{"formula": "ordered ZnTe0.8S0.2", "sg": "I-4", "xc": "HSE06 hybrid DFT", "theoretical band gap [eV]": 2.37}
{"formula": "BaGa2Se4", "sg": "Cccm", "xc": "HSE06 hybrid DFT", "theoretical band gap [eV]": 2.81}
{"formula": "AlInO3", "sg": "P63/mmc", "xc": "HSEsol", "theoretical band gap [eV]": 4.17}
{"formula": "DyNaS2", "sg": "R-3m", "xc": "r2SCAN+rVV10", "remark": "4f levels left out", "theoretical band gap [eV]": 2.59}